ferroelectric orthorhombic (Pca2_1) Hf0.5Zr0.5O2(111) sandwiched between short-circuited Pt(111) electrodes, 6 cation planes thick, ordered alloy, fcc Pt strained to fit the film, abrupt single-domain model, polarization counted from cubic fluorite, polarized from bottom to top, with one O vacancy just above cation plane 4 from the bottom (by its place in the cubic fluorite), on a site that is fourfold in the bulk, one per 45 Å², neutral cell | r²SCAN+rVV10 (remark: not checked against measurements; an electrode reconstructed) | number of electrons that the defect gives the bottom electrode's own atoms (Bader): 0.30 | number of electrons that the defect gives the top electrode's own atoms (Bader): 0.53